Simulation summary

crystal, symmetry, method, elastic Debye temperature [K]
LaCo4Ni, Cmmm, MACE-MPA-0 (machine-learned potential), 321.4
GeSi₃Sn₂, Cm, PET-OMAD-S (machine-learned potential), 287.7
InMgO₅P, P2₁/c, MACE-MPA-0 (machine-learned potential), 334.9
ordered Zn₀.₇₅Hg₀.₂₅Te, P4̄3m, PBEsol, 193.6